{"formula": "aqueous Ge(SiH3)(OH)2-SiH3 + F⁻ reaction (Ge–Si cleavage, SiGe cluster model)", "case": "no further explicit waters, etchant at 1 mol/L, associative path", "xc": "DLPNO-CCSD(T)/CBS//B3LYP-D4 plus ωB97M-V/SMD solvation", "remark": "this method missed its lab check; with so few waters the separated reactants lie too high, so the etchant seems too reactive; ωB97M-V's barriers for Ge and SiGe are far above those from measured etch rates", "Δ‡G at 25 °C (greatest increase from the reactants or any preceding local minimum) [kJ/mol]": 77.4, "log10 of the per-bond transition state theory rate in s⁻¹ at 25 °C in 1 M etchant": -0.8}
{"formula": "Si–N bond-breaking reaction between HF and Si(NH2)F2-N(SiH3)2 (silicon nitride in the cluster approximation) under aqueous conditions", "case": "microsolvated by 3 extra waters, 1 mol/L etchant, associative route, not the most favorable path found", "xc": "ωB97M-V/C-PCM//B3LYP-D4", "remark": "this method missed its lab check; ωB97M-V's Si-N barriers are far below those from measured etch rates", "Δ‡G at 25 °C (greatest increase from the reactants or any preceding local minimum) [kJ/mol]": 39.2}
{"formula": "cleavage of the Ga–O bond by H2O2 (O–O bond retained) in water for the GaF2(H2O)-OGa(OH)2(H2O) cluster model of Ga2O3", "case": "1 M etchant, 3 extra explicit solvent waters, competing path to the lowest found, bond from metal to incoming group forms first", "xc": "LC-ωPBE-D3(BJ)/SMD//B3LYP-D4", "remark": "this method missed its lab check; the metal has fewer neighbors than in many solids, so may react far more easily than its film; the metal may hold too few waters; ωB97M-V's barriers on metals are below measured ones; forms with a further bridge, which can be much lower, were left out", "Δ‡G at 25 °C (greatest increase from the reactants or any preceding local minimum) [kJ/mol]": 45.8}
{"formula": "Ge(OH)3-OSiH3 + H2O (aqueous Ge–O cleavage, SiGe oxide cluster model)", "case": "3 additional explicit water molecules, pure water, associative mechanism", "xc": "ωB97M-V/SMD//B3LYP-D4", "remark": "this method missed its lab check", "Δ‡G at 25 °C (greatest increase from the reactants or any preceding local minimum) [kJ/mol]": 51.8, "log10 of the reaction rate per bond in 1/s from the Eyring equation for pure water at 25 °C": 3.7}
{"formula": "Ge–Si bond-breaking step for Ge(OSiH3)(SiH3)2-SiH3 + HF2⁻ in aqueous solution (cluster model of the SiGe underlying the native oxide)", "case": "3 additional explicit H₂O, etchant at 1 mol L⁻¹, alternative pathway (direct, no adduct) rather than the lowest found", "xc": "r²SCAN-D4/SMD//B3LYP-D4", "remark": "this method missed its lab check; ωB97M-V's barriers for Ge and SiGe are far above those from measured etch rates", "Δ‡G at 25 °C (greatest increase from the reactants or any preceding local minimum) [kJ/mol]": 145.8}
{"formula": "the aqueous oxidation of the Ge-H bond of Ge(GeH3)(OH)2-H (a cluster model of germanium) by HO2⁻", "case": "3 further explicit waters, etchant at 1 mol/L, multistep oxidation", "xc": "r²SCAN-D4/SMD//B3LYP-D4", "remark": "this method missed its lab check; ωB97M-V's barriers for Ge and SiGe are far above those from measured etch rates", "Δ‡G at 25 °C (greatest increase from the reactants or any preceding local minimum) [kJ/mol]": 58.5, "log10 of the per-bond transition state theory rate in s⁻¹ at 25 °C in 1 M etchant": 2.5}
{"formula": "aqueous cleavage of the Ge-Ge bond of Ge(GeH3)(OH)2-GeH3 (a cluster model of germanium) by HF with HCl", "case": "3 extra explicit H2O, [preassociated etchant] = 1 M, associative alternative to the lowest-energy path found", "xc": "PBE0-D3(BJ)/SMD//B3LYP-D4", "remark": "this method missed its lab check; ωB97M-V's barriers for Ge and SiGe are far above those from measured etch rates", "Δ‡G at 25 °C (greatest increase from the reactants or any preceding local minimum) [kJ/mol]": 140.9}
{"formula": "combined attack of HF and H3O⁺ on a TaO(OH)2-OTaO(OH)2 cluster representing Ta2O5 with Ta–O bond rupture in aqueous medium", "case": "route starting with metal binding of the new group, in 1 M pre-associated etchant with 3 extra explicit solvent waters", "xc": "LC-ωPBE-D3(BJ)/SMD//B3LYP-D4", "remark": "this method missed its lab check; the metal has fewer neighbors than in many solids, so may react far more easily than its film; the metal may hold too few waters; ωB97M-V's barriers on metals are below measured ones; forms with a further bridge, which can be much lower, were left out", "Δ‡G at 25 °C (greatest increase from the reactants or any preceding local minimum) [kJ/mol]": 72.5, "log10 of the per-bond transition state theory rate in s⁻¹ at 25 °C with 1 M preformed etchant complex": 0.1}
{"formula": "aqueous cleavage of the B-N bond of B(OH)2-NHBH2 (a cluster model of boron nitride) by water", "case": "3 additional explicit water molecules, pure water, associative mechanism", "xc": "ωB97M-V/C-PCM//B3LYP-D4", "remark": "this method missed its lab check; a lower path may exist", "Δ‡G at 25 °C (greatest increase from the reactants or any preceding local minimum) [kJ/mol]": 122.8, "log10 of the reaction rate per bond in 1/s from the Eyring equation for pure water at 25 °C": -8.7}
{"formula": "combined attack of HF and H3O⁺ on a GeF3-OGe(OH)3 cluster representing GeO2 with Ge–O bond rupture in aqueous medium", "case": "associative mechanism, 3 additional explicit waters, preformed etchant complex at 1 mol/L", "xc": "ωB97M-V/SMD//B3LYP-D4", "remark": "this method missed its lab check", "Δ‡G at 25 °C (greatest increase from the reactants or any preceding local minimum) [kJ/mol]": 40.6, "log10 of the per-bond transition state theory rate in s⁻¹ at 25 °C with 1 M preformed etchant complex": 5.7}
{"formula": "H3PO4-assisted hydrolysis of the Si–N bond of Si(OH)-NH at a corner of the Si4(NH)6 cage (silicon nitride cluster model, other corners H-terminated) in aqueous solution", "case": "with 3 extra explicit water molecules and 1 M etchant, via an associative route", "xc": "ωB97M-V/SMD//B3LYP-D4", "remark": "this method missed its lab check; ωB97M-V's Si-N barriers are far below those from measured etch rates", "Δ‡G at 25 °C (greatest increase from the reactants or any preceding local minimum) [kJ/mol]": 52.3, "log10 of the per-bond transition state theory rate in s⁻¹ at 25 °C in 1 M etchant": 3.6}
{"formula": "Si–O bond-breaking reaction of water with SiF3-OSiH3 (a cluster mimicking SiO2) promoted by aqueous ethane-1,2-diamine", "case": "with 3 extra explicit water molecules and 1 M etchant, via an associative route", "xc": "ωB97M-V/C-PCM//B3LYP-D4", "remark": "this method missed its lab check; another path, with a much lower barrier, may be taken instead", "Δ‡G at 25 °C (greatest increase from the reactants or any preceding local minimum) [kJ/mol]": 43.9, "log10 of the per-bond transition state theory rate in s⁻¹ at 25 °C in 1 M etchant": 5.1}